First-principles data

We ran PBEsol + Boltzmann transport with a constant relaxation time on Nb4CuSi (P4/mcc, tetragonal) (crystal structure from r2SCAN) (remark: the same calculation in r2SCAN missed its lab check on Hall coefficients for a constant mean free path; the mean Hall coefficient's sign depends on the scattering that is assumed; so anisotropic that a polycrystal's value can lie far from the mean) and found that its ordinary Hall coefficient for B ∥ a and ωcτ ≪ 1 at 295 K (RH < 0 for electrons) is -2.30 ×10⁻¹⁰ m³/C, its ordinary weak-field Hall coefficient at 295 K with the field along the c axis (negative for electron-like carriers) is 0.941 ×10⁻¹⁰ m³/C and its directionally averaged low-field Hall coefficient R0 at T = 295 K is -1.22 ×10⁻¹⁰ m³/C.
We ran ωB97X-D3(BJ) on gaseous GeF3(NH2)⁻ (doublet, anion of: aminotrifluorogermane) and found that its energy of zero-point vibrations is 0.859 eV, its lowest harmonic frequency is 143 cm^-1 and its highest harmonic frequency is 3651 cm^-1.
We ran HSE06 on r²SCAN geometries on an O atom (bonded to 1 Ga and 3 Zn; 2.52 Å from the defect) at interstitial H (charge -1; as a hydroxyl; nearest metals Zn at 2.4 Å, Zn at 2.4 Å, Zn at 2.4 Å, Ga at 2.9 Å and Zn at 2.9 Å) in amorphous Ga-Zn-O with Ga:Zn = 1:5 (remark: such values missed their lab check; a learned potential made the glass; metals trap two of the electrons, and in HSE06 such forms are almost never as stable as charge +1) and found that its ¹⁷O C_Q is 3.25 MHz.
When the decomposition of chemisorbed or physisorbed SiClCH2CHCH2 to surface-bound SiCH2CHCH2 and Cl on Ni/Si-terminated NiSi(111) is calculated with RPBE//rev-vdW-DF2 (remark: not checked against measurements; the surface itself rearranges; a pose that displaces a surface atom is lower), the ΔE_rxn (species adsorbed separately) is -0.20 eV.